First-principles data

Task: estimate the PBEsol on rescaled r2SCAN geometries result for a free-standing (110) slab, 0.68 nm thick, of tetragonal MoSi₂ (moly disilicide) (space group I4/mmm) (3-monolayer film, J ∥ [11̄0], 300 K) (remark: not checked against measurements).
Answer: G_ball/W 5.70 G₀/nm, G_ballistic/A 0.651 ×10¹⁵ S/m², bulk-normalized ballistic conductance per area 5.35 and σ/σ_bulk in the constant relaxation time approximation with τ = τ_bulk 4.21

Task: estimate the r2SCAN+rVV10//rev-vdW-DF2 result for Ta(CH₃)(NH)Cl₂_ad + H_ad → Ta(NH)Cl₂_ad + CH₄_ad on TaN(101̄1) (ε phase, N-terminated) (remark: the same calculation in rev-vdW-DF2 missed its lab check; the barrier may be far too high, as the path may not begin at the reactant's lowest pose).
Answer: energy barrier measured from the isolated adsorbed reactants 1.57 eV